{"formula": "PtAu4Ag", "sg": "Cmc2_1, #36", "case": "(010) slab, thickness t = 7.4 Å", "xc": "r2SCAN", "remark": "doubtful: the cells may differ in a second way, such as a distortion that only some of them made, so their differences needn't come from the stated change", "distance between the film's outermost nuclei [Å]": 5.762}
{"formula": "ErH3O3", "sg": "P6_3/m, #176", "case": "(0001) slab, thickness t = 3.5 Å", "xc": "PBEsol", "remark": "not the ground state", "distance between the film's outermost nuclei [Å]": 4.030, "shortest distance between two atoms [Å]": 0.967}